Simulation summary

With optPBE-vdW, we obtain for tetragonal MgCdRh8Zn4Si2 [I4/mmm, tetragonal] a volume of 14.2 Å³/atom.
With rMS-RPBEl, we obtain for trigonal W3Co4Ag intermetallic [P3m1, trigonal] a density of states within about 0.2 eV of the Fermi level of 0.861 states/eV per atom, a spin polarisation near the Fermi level of -33.32 % and a largest spin moment on one atom of 1.885 μB.
With MACE-MPA-0 (machine-learned potential), we obtain for monoclinic zirconium vanadium oxide (ZrV3O8) [Cm, monoclinic] a bulk modulus of 133 GPa.
With MS-PBEl, we obtain for monoclinic Eu3Sn2Se2Te3 [C2/m, monoclinic] a magnetic moment of 2.10 μB/atom.
With GGA-PBEsol, we obtain for TiCo4Ga3 [I4/mmm] (at 9 GPa) a lattice constant a of 3.945 Å, a lattice constant c of 11.52 Å, a density of 9.125 g/cm³, a mean distance to the nearest neighbour of 2.433 Å and a mean distance from the Ga site to its 14 nearest neighbours of 2.603 Å.
Calculations on hexagonal MnCo3 intermetallic [P-6m2, hexagonal] with rVV10 (remark: doubtful) yield a density of states within about 0.2 eV of the Fermi level of 1.379 states/eV per atom, a mean Fermi velocity of 2.630 10⁵ m/s, a spin polarisation near the Fermi level of 1.24 %, a shear modulus (Hill average) of 114.6 GPa, a Young's modulus (Hill average) of 291.5 GPa and an elastic constant C11 of 378.9 GPa.
With TM, we obtain for tetragonal Sc8Fe3RuPd4 intermetallic [I4/mmm, tetragonal] (at a pressure of 9 GPa) a density of states within about 0.4 eV of the Fermi level of 0.349 states/eV per atom.
Calculations on Sc2Mo2BC2 [P1] with HSE03 yield a computed band gap of 0.00 eV.
With r²SCAN, we obtain for monoclinic Mg2Pb5S5Se2 [Cm, monoclinic] a hole mass (harmonic mean over directions) of 0.280 m_e and a median energy of the optical transitions of 3.748 eV.
Calculations on LiNbO3-type zinc metastannate [R3c, rhombohedral] with BEEF-vdW yield an electron effective mass of 0.17 m_e.
With rVV10, we obtain for monoclinic C14H24CoN2O15As4 [C2/c, monoclinic] (at the lattice parameters of C14H24CoN2O15P4) a magnetic moment of 0.05 μB/atom.
With OFR2, we obtain for tetragonal Ir2GeB2 [I4/mmm, tetragonal] a volume of 11.7 Å³/atom.
With EAM (force field), we obtain for trigonal Co2Ni intermetallic [P-3m1, trigonal] a lowest optical phonon at the zone centre (negative if imaginary) of 113.7 cm⁻¹.
With GGA-PBEsol, we obtain for monoclinic chromium cobalt telluride (CrCo2Te4) [C2/m, monoclinic] a density of 8.091 g/cm³, a mean distance to the nearest neighbour of 2.564 Å, a lattice constant a of 12.61 Å, a lattice constant b of 3.876 Å, a lattice constant c of 6.693 Å and a β of the conventional cell of 121.4 °.
With r²SCAN, we obtain for orthorhombic TaMoPt8 intermetallic [Cmmm, orthorhombic] (remark: doubtful: the average over energy may be far from the value at the Fermi level itself, and can even change the other way) a density of states within about 0.2 eV of the Fermi level of 1.030 states/eV per atom.
With GGA-PBEsol, we obtain for Heusler Co2FeSi a density of states within about 0.2 eV of the Fermi level of 1.237 states/eV per atom, a mean Fermi velocity of 2.069 10⁵ m/s, a spin polarisation near the Fermi level of -70.04 %, a shear modulus (Hill average) of 81.05 GPa, a Young's modulus (Hill average) of 217.6 GPa and an elastic constant C11 of 274.5 GPa.